First-principles data

wurtzite-type Zn0.67Mg0.33O containing Y at 12.5% of cation sites and charge-balancing cation vacancies at 6.25% of cation sites, stress-free, one quasi-random Zn23Mg16Y6O48 cell / DFT-PBEsol (remark: the same calculation in HSE06 missed its lab check) / calculated bandgap (counting any defect levels) 1.71 eV
polar orthorhombic (Pca21) ZrO2 with Sr on 3.12% of the cation sites and W on 3.12% of the cation sites, stress-free, one quasi-random Zr30SrWO64 cell / hybrid DFT (HSE06) (remark: not checked against measurements) / calculated bandgap (counting any defect levels) 4.12 eV
Y-substituted Al0.75Sc0.25N in the layered hexagonal phase, kept flat, with Y at 8.33% cation-site occupancy, stress-free, one quasi-random Al32Sc12Y4N48 cell / r²SCAN+rVV10 (remark: the same calculation in HSE06 missed its lab check) / calculated bandgap (counting any defect levels) 1.97 eV
wurtzite ZnO with Cd on 33.3% of the cation sites, stress-free, one quasi-random Zn32Cd16O48 cell / DFT (LDA) (remark: the same calculation in HSE06 missed its lab check) / calculated bandgap (counting any defect levels) 0.24 eV
a parallel bilayer of ZrSe2 in AbC AbC stacking, sites lettered from the bottom, anions in capitals / optB86b-vdW (remark: not checked against measurements) / calculated bandgap 0.32 eV
Pca2₁ Hf0.5Zr0.5O2 with 6.25% Ge on the cation sites, clamped to the polar phase's (001) plane at -1% biaxial strain, in its own lowest orientation, one quasi-random Hf15Zr15Ge2O64 cell / HSE06 on r²SCAN+rVV10 geometries (remark: not checked against measurements) / calculated bandgap (counting any defect levels) 5.51 eV
antipolar orthorhombic (Pbca) ZrO2 with Ca on 3.12% of the cation sites and compensating vacancies on 1.56% of the O sites, clamped to the polar phase's (001) plane at -2% biaxial strain, in its own lowest orientation, one quasi-random Zr31CaO63 cell / HSE06 on r²SCAN+rVV10 geometries (remark: not checked against measurements) / calculated bandgap (counting any defect levels) 5.24 eV
antipolar orthorhombic (Pbca) ZrO2 with Sc on 6.25% of the cation sites and compensating vacancies on 1.56% of the O sites, clamped to the polar phase's (001) plane at +2% biaxial strain, in its own lowest orientation, one quasi-random Zr30Sc2O63 cell / HSE06 on r²SCAN+rVV10 geometries (remark: not checked against measurements) / calculated bandgap (counting any defect levels) 5.02 eV
rutile TiO2 supercell (8 formula units) with 1 Ce substituting for Ti, stress-free, space group Cm / HSE06 on r²SCAN+rVV10 geometries (remark: not checked against measurements; its symmetry isn't settled) / calculated bandgap 3.57 eV
Sc-substituted rutile TiO2 (8-f.u. supercell, 2 Sc_Ti, 1 oxygen vacancy), lowest arrangement found, (101) film clamped to the lattice of MoO2, space group P1 / DD-PBE0 on r²SCAN+rVV10 geometries (remark: not checked against measurements) / calculated bandgap 3.97 eV
B-substituted rutile TiO2 (12-f.u. supercell, 2 B_Ti, 1 oxygen vacancy), lowest arrangement found, stress-free, space group P1 / HSE06 on r²SCAN+rVV10 geometries (remark: not checked against measurements; the rutile cell is partly reconstructed; the rutile cell can't hold a distortion that may lower it) / calculated bandgap 3.71 eV
cation-codoped polar orthorhombic ZrO2 containing La (3.12% of cation sites) and Nb (3.12% of cation sites), stress-free, one quasi-random Zr30LaNbO64 cell, uniform polarization reversal with oxygen crossing the cation planes, through Pbcm / HSE06 on r²SCAN+rVV10 geometries / calculated bandgap (at the transition state) 4.76 eV
perovskite SrTiO3 with 1 substitutional Ga_Ti and 1 interstitial H in 8 formula units, lowest arrangement found, stress-free, space group Pm / DD-PBE0 on r²SCAN+rVV10 geometries (remark: not checked against measurements; its symmetry isn't settled) / calculated bandgap 3.47 eV
Pca2₁ HfO2 with 6.25% Ce on the cation sites, (001) film at -1% biaxial strain, one quasi-random Hf30Ce2O64 cell, uniform polarization reversal through the tetragonal structure / HSE06 on r²SCAN+rVV10 geometries / calculated bandgap (at the transition state) 4.23 eV
5-layer WS2 with AbA BaB AbA BaB AbA stacking, sites lettered from the bottom, anions in capitals / optB86b-vdW (remark: not checked against measurements) / calculated bandgap 1.09 eV
layered hexagonal (held flat) Al0.67Sc0.33N with Ca on 18.8% of the cation sites and compensating vacancies on 6.25% of the N sites, stress-free, one quasi-random Al23Sc16Ca9N45 cell / DFT-PBEsol (remark: the same calculation in HSE06 missed its lab check) / calculated bandgap (counting any defect levels) 0.50 eV
Hf0.5Zr0.5O2 in the antipolar orthorhombic phase, space group Pbca (No. 61), clamped to the polar phase's (001) plane at +1% biaxial strain, in its own lowest orientation, one quasi-random Hf16Zr16O64 cell / HSE06 on r²SCAN+rVV10 geometries (remark: not checked against measurements) / calculated bandgap 5.63 eV
monoclinic (P21/c) Hf0.5Zr0.5O2 with Gd on 6.25% and Ti on 3.12% of cation sites and compensating vacancies on 1.56% of O sites, stress-free, one quasi-random Zr15Hf14Gd2TiO63 cell / DFT-PBEsol (remark: not checked against measurements; 4f levels left out) / calculated bandgap (counting any defect levels) 2.73 eV
wurtzite GaN doped with 20.8% B on the cation sites, stress-free, one quasi-random Ga38B10N48 cell / hybrid DFT (HSE06) (remark: this method missed its lab check) / calculated bandgap (counting any defect levels) 3.43 eV
layered hexagonal (held flat) Al0.67Sc0.33N with Ga on 25% of the cation sites, stress-free, one quasi-random Al20Sc16Ga12N48 cell / DFT (LDA) (remark: the same calculation in HSE06 missed its lab check) / calculated bandgap (counting any defect levels) 1.61 eV
ZrO2 in the polar orthorhombic Pca2_1 structure with Sc replacing 6.25% of the cations and O vacancies on 1.56% (compensating) and 1.56% (uncompensated) of the O sites, stress-free, one quasi-random Zr30Sc2O62 cell, uniform polarization reversal with oxygen crossing the cation planes, through Pbcm / HSE06 on r²SCAN+rVV10 geometries / calculated bandgap (at the transition state) 1.87 eV
wurtzite GaN doped with 8.33% Nd on the cation sites, stress-free, one quasi-random Ga44Nd4N48 cell / hybrid DFT (HSE06) (remark: this method missed its lab check; 4f levels left out) / calculated bandgap (counting any defect levels) 2.98 eV
rutile TiO2 supercell (8 formula units) with 1 Zr substituting for Ti, (110) film clamped to the lattice of SnO2, space group Cm / HSE06 on r²SCAN+rVV10 geometries (remark: not checked against measurements; functionals give different space groups; for one orientation of the dopants) / calculated bandgap 3.79 eV
polar orthorhombic (Pca21) Hf0.5Zr0.5O2 with Te on 6.25% of the cation sites, stress-free, one quasi-random Hf15Zr15Te2O64 cell / HSE06 on r²SCAN+rVV10 geometries (remark: not checked against measurements) / calculated bandgap (counting any defect levels) 4.55 eV
ferroelectric Pca21-phase ZrO2 with uncompensated V_O (3.12% of O sites), (001) film at +2% biaxial strain, Zr32O62 cell / HSE06 on r²SCAN+rVV10 geometries (remark: not checked against measurements) / calculated bandgap (counting any defect levels) 2.13 eV
ferroelectric Pca21-phase Hf0.5Zr0.5O2 with uncompensated V_O (1.56% of O sites), stress-free, one quasi-random Hf16Zr16O63 cell, uniform polarization reversal with the polar and spacer layers swapping roles / HSE06 on r²SCAN+rVV10 geometries / calculated bandgap (at the transition state) 2.31 eV
180° domain boundary on (10-10) in wurtzite InN, the zigzag inversion boundary IDB*, at +2% biaxial strain across the polar axis / r²SCAN+rVV10 (remark: not checked against measurements; one structure has almost no gap; small changes of the gap are unreliable) / calculated bandgap (of a single domain, on the supercell's k-mesh) 0.12 eV / calculated bandgap (with the walls, on the supercell's k-mesh) 0.01 eV / valence band maximum relative to that of a single domain 0.08 eV / conduction band minimum relative to that of a single domain -0.03 eV
wurtzite AlN doped with 33.3% Yb on the cation sites, stress-free, one quasi-random Al32Yb16N48 cell / DFT (LDA) (remark: the same calculation in HSE06 missed its lab check; 4f levels left out) / calculated bandgap (counting any defect levels) 3.02 eV
monoclinic P21/c ZrO2 doped with 6.25% Ti on the cation sites, clamped to the polar phase's (001) plane at +2% biaxial strain, in its own lowest orientation, one quasi-random Zr30Ti2O64 cell / DFT (r2SCAN) (remark: not checked against measurements) / calculated bandgap (counting any defect levels) 3.47 eV
vacancy-compensated Ba-doped ZrO2 (monoclinic, P21/c) with 6.25% Ba on cation sites and 3.12% vacancies on O sites, clamped to the polar phase's (111) plane at -2% biaxial strain, in its own lowest orientation, one quasi-random Zr30Ba2O62 cell / HSE06 on r²SCAN+rVV10 geometries (remark: not checked against measurements) / calculated bandgap (counting any defect levels) 5.18 eV
90° ferroelectric domain wall lying in the (101) plane of Pca2_1 ZrO2 in the head-to-tail configuration, a twin that exchanges a and c, by the operation (c,-b,a) / HSE06 on r²SCAN+rVV10 geometries (remark: not checked against measurements) / calculated bandgap (of a single domain, on the supercell's k-mesh) 5.52 eV / calculated bandgap (with the walls, on the supercell's k-mesh) 5.21 eV / valence band maximum relative to that of a single domain 0.25 eV / conduction band minimum relative to that of a single domain -0.06 eV / size of the potential step across the wall 0.24 eV
rutile TiO2 with 2 Al for Ti and 2 Sb for Ti in 8 formula units, lowest arrangement found, stress-free, space group Cmmm / DD-PBE0 on r²SCAN+rVV10 geometries (remark: not checked against measurements) / calculated bandgap 3.35 eV